FeMnCs2Cl6 (space group Amm2, No. 38) | r2SCAN+rVV10 | V/N: 26.2 Å³ per atom
NbO2I (space group Pnma) | HSE06+D3 | calculated VBM–CBM gap: 1.73 eV